1. amorphous In-Ga-Zn-O (In:Ga:Zn = 1:2:1), O atom (of those within 4 Å) whose 1s level changes most at an O vacancy (charge +2): LAK with a full core hole on r2SCAN geometries (remark: such values missed their lab check; a learned potential made the glass; some sites aren't minima in HSE06; some sites include a lasting rearrangement of the glass) highest of 34 site-resolved oxygen K-edge absorption centroids (taken from 528 to 548 eV, spectra broadened by 1 eV and calibrated to the experimental ZnO peak) 538.96 eV, 1σ spread of the O K-edge absorption centroid over 34 sites 0.25 eV, normalized first moment of the O K-edge XAS (528 to 548 eV, 1 eV broadening, aligned to the measured ZnO peak), averaged across the 6 sites with bonds to 2 Ga and 1 Zn 538.61 eV, normalized first moment of the O K-edge XAS (528 to 548 eV, 1 eV broadening, aligned to the measured ZnO peak), averaged across the 3 sites with bonds to 2 Ga and 2 Zn 538.42 eV, E_centroid (O K-edge XAS, 528–548 eV, 1 eV broadening, calibrated to expt. ZnO peak, avg. of the 3 sites bonded to 3 Ga) 538.68 eV, normalized first moment of the O K-edge XAS (528 to 548 eV, 1 eV broadening, aligned to the measured ZnO peak), averaged across the 3 sites with bonds to 2 In and 1 Ga 538.30 eV
2. otherwise Cl-covered Ge(001)-2×1, band of the umbrella of SiH3 bonded to Ge (one mode per cell) at the reacting site after the step SiH4(g) → SiH3* + H* (at the two atoms of one dimer (bare Ge and bare Ge)), 2.6 nm² cell: DFT-PBEsol (remark: the product may have lower forms) harmonic frequency 780 cm-1